{"formula": "Mo6RhPd intermetallic", "sg": "No. 200", "xc": "DFT (LDA)", "electronic density of states near the Fermi level (within about 0.2 eV) [states/eV per atom]": 1.190}
{"formula": "barium gallium oxide (BaGa4O7)", "sg": "No. 31", "case": "(001) in-plane biaxial strain of +1%", "xc": "DFT (r2SCAN)", "mean atomic volume [Å3/atom]": 14.5}
{"formula": "C6H10INO2", "sg": "No. 2", "case": "at a pressure of 4 GPa", "xc": "r2SCAN+rVV10", "computed Eg^dir [eV]": 3.990}
{"formula": "Ni6In2Sn4BiSb", "sg": "No. 1", "xc": "PET-OMat-S (machine-learned potential)", "remark": "without LO-TO splitting", "highest phonon wavenumber at q = 0 (without LO–TO splitting) [cm-1]": 221}